Compound, Space group, Theory, Magnetization [T]
UKH₂Cl₈, #2, r2SCAN+rVV10, 0.035